Os(0001) (ε = +2%, T = 25 °C, p = 10000 Pa)
functional: RPBE
remark: counted from water less hydrogen
energy of adsorbed O: -0.20 eV